* rhombohedral S1 Sb2 Se1 Te1 in R3m, No. 160, free-standing 2D crystal, thickness of 3 layers: PBE+D3(BJ) (remark: doubtful: the gap is so narrow that the bands may be inverted) hole mass (harmonic mean over directions) 5.852 m_e
* orthorhombic diantimony tritelluride in Pnma, No. 62: DFT (LDA) hole mass (harmonic mean over directions) 1.270 m_e; vs measured: Sb2Te3 (R-3m): hole mass 0.34 m_e (300 K)
* orthorhombic Cl3 Cs2 F3 Si1 in Fmm2, No. 42: DFT-r2SCAN hole mass (harmonic mean over directions) 1.537 m_e
* InGaS2 in R3m: r²SCAN+D4 hole mass (harmonic mean over directions) 0.354 m_e
* monoclinic Al1 In2 N6 Sc3 in C2/m, No. 12: DFT-r2SCAN hole mass (harmonic mean over directions) 0.691 m_e, energy of mixing from ScInN2 and ScAlN2 in the C2/m structure 15.74 meV/atom
* 1T-hafnium(IV) sulfide in P-3m1, No. 164, free-standing 2D crystal, thickness of 2 layers: DFT-r2SCAN hole mass (harmonic mean over directions) 0.276 m_e
* SrCaMg2O8 in P-1: DFT-r2SCAN (remark: doubtful) hole mass (harmonic mean over directions) 1.411 m_e
* monoclinic ordered SnS1.5Se0.5 in Cm, No. 8: r²SCAN+D3(BJ)-ATM (remark: doubtful) hole mass (harmonic mean over directions) 0.562 m_e
* monoclinic Cd3 Mg3 Se1 Te5 in Cm, No. 8: DFT-PBE hole mass (harmonic mean over directions) 0.396 m_e, energy of mixing from Cd6Te5Se and Mg6Te5Se in the P31m structure 10.02 meV/atom
* monoclinic ordered W0.5Mo0.5S1.5Se0.5 in Cm, No. 8: rev-vdW-DF2 hole mass (harmonic mean over directions) 0.790 m_e
* rhombohedral ordered TiNCl0.5Br0.5 in R3m, No. 160: PBE+D3(BJ) hole mass (harmonic mean over directions) 0.968 m_e
* trigonal Ba1 O9 Sr2 Ti3 in P-3m1, No. 164: DFT-r2SCAN hole mass (harmonic mean over directions) 1.167 m_e
* rhombohedral ordered WSe1.75S0.25 in R3m, No. 160: DFT (LDA) hole mass (harmonic mean over directions) 0.835 m_e
* rhombohedral cadmium dichloride in R-3m, No. 166: PBE+D3(BJ) (remark: doubtful) hole mass (harmonic mean over directions) 1.317 m_e
* La3BiAl4O12 in Im-3m: DFT-r2SCAN (remark: doubtful) hole mass (harmonic mean over directions) 1.489 m_e
* hexagonal indium(II) telluride in P-6m2, No. 187, free-standing 2D crystal, 1 layer thick: DFT (LDA) hole mass (harmonic mean over directions) 4.126 m_e
* monoclinic ordered MoS1.25Te0.75 in Pm, No. 6: PBE+D3(BJ) (remark: doubtful: the gap is so narrow that the bands may be inverted) hole mass (harmonic mean over directions) 0.876 m_e
* orthorhombic ordered Sn0.5Si0.125Ge0.375O2 in Imm2, No. 44: r²SCAN+rVV10 hole mass (harmonic mean over directions) 1.430 m_e
* tetragonal ordered CdSe0.8Te0.2 in I-4m2, No. 119: DFT-PBE hole mass (harmonic mean over directions) 0.131 m_e, shear modulus (Hill average) 14.53 GPa, Young's modulus (Hill average) 39.17 GPa, elastic constant C11 67.43 GPa, elastic constant C12 25.04 GPa
* bulk Janus 3R-MoSSe: DFT (LDA) hole mass (harmonic mean over directions) 0.751 m_e
* triclinic In3 O12 Y5 in P1, No. 1: DFT-r2SCAN (remark: doubtful) hole mass (harmonic mean over directions) 3.980 m_e
* molybdic anhydride-II in P21/m, No. 11: rev-vdW-DF2 (remark: doubtful) hole mass (harmonic mean over directions) 1.743 m_e
* monoclinic Ge1 Mg1 O4 Sn2 in Pm, No. 6: r²SCAN+rVV10 hole mass (harmonic mean over directions) 0.865 m_e
* SnGeSi2O8 in P1: PBE+D3(BJ) hole mass (harmonic mean over directions) 3.103 m_e
* monoclinic Pt1 S2 Se2 Zr1 in Pm, No. 6, free-standing 2D crystal, 1 layer thick: r²SCAN+D3(BJ) hole mass (harmonic mean over directions) 0.691 m_e
* orthorhombic P2 S1 Si2 in Cmc21, No. 36: GLLB-SC hole mass (harmonic mean over directions) 0.470 m_e
* rhombohedral diantimony trisulfide in R-3m, No. 166: PBE+D3(BJ) (remark: doubtful: the gap is so narrow that the bands may be inverted) hole mass (harmonic mean over directions) 0.258 m_e
* orthorhombic ordered Hf0.25Zr0.5Ti0.25O2 in Amm2, No. 38: DFT-PBEsol (remark: doubtful) hole mass (harmonic mean over directions) 1.636 m_e
* monoclinic ordered Cd2P3I0.5Cl0.5 in C2, No. 5: DFT-PBE hole mass (harmonic mean over directions) 0.516 m_e, shear modulus (Hill average) 23.85 GPa, Young's modulus (Hill average) 60.30 GPa, highest zone-centre vibration of the computed cell 449.8 cm⁻¹, energy of mixing from Cd2P3Cl and Cd2P3I in the C2/c structure 2.853 meV/atom, Poisson's ratio (Hill average) 0.264
* SnGeSTe in Cm: DFT-PBE hole mass (harmonic mean over directions) 0.161 m_e, shear modulus (Hill average) 19.62 GPa, Young's modulus (Hill average) 47.83 GPa, Poisson's ratio (Hill average) 0.219, longitudinal speed of sound in a polycrystal 3.179 km/s
* monoclinic ordered In0.6Ga0.2Al0.2P0.8As0.2 in Cm, No. 8: DFT-PBEsol hole mass (harmonic mean over directions) 0.169 m_e, energy of mixing from Ga4AlP4As and In4AlP4As in the Cm structure 8.236 meV/atom
* orthorhombic Mo1 O12 Te1 W2 in Pmmm, No. 47: DFT-PBE (remark: doubtful: the gap is so narrow that the bands may be inverted) hole mass (harmonic mean over directions) 1.780 m_e